formula, case, theory, remark, segregation energy from a substitutional site in bulk Ir (negative if bound) [eV]
Mo at the Σ5 (001) twist grain boundary in fcc Ir, "substituting on the most compressed Ir site, one solute atom per 0.74 nm²", r2SCAN, this method missed its lab check, 0.08